| Formula | Case | Functional | Shortest C–Ru distance between the molecule and the surface (C in the molecule, Ru in the surface) [Å] | Vertical distance of the precursor's Ru above the undisturbed layer's highest heavy atom [Å] | Bader charge of the adsorbate [e] |
|---|---|---|---|---|---|
| pristine Ru(0001) | tricarbonyl(trimethylenemethane)ruthenium adsorbed on a full inhibitor layer of C6H6 (bound by C6H6 → C6H6*; 2.5 per nm²), less one molecule per cell,, surface cell area 1.57 nm² | r²SCAN+rVV10 | 1.94 | 0.1 | -1.48 |